Calculated properties

crystal, symmetry, case, functional, result
Fe2Pd9Zr, "P4/mmm, no. 123", -, PET-OMat-S (machine-learned potential), C44 96.54 GPa; Poisson's ratio (Voigt–Reuss–Hill average) 0.309; v_L (polycrystal) 4.918 km s⁻¹; v_t (polycrystal) 2.583 km s⁻¹; Debye temperature Θ_D from the average sound velocity 346.9 K
CaPdSi3, "Cmmm, no. 65", with the lattice vectors of CaNiSi3, r2SCAN, nearest-neighbor distance averaged over all atoms 2.429 Å; avg. NN distance at the Pd site (5 neighbors) 2.339 Å
AuSn2Sr, "Cmcm, no. 63", uniaxial [100] strain of +2%, r2SCAN, DOS near E_F (about ±0.2 eV) 0.309 states/eV per atom; strain energy per atom 1.456 meV per atom; applied uniaxial stress (σ > 0 for tension) 0.840 GPa
GaO3Ru, "R-3, no. 148", -, v2-sregTM, net magnetization 0.20 μB/atom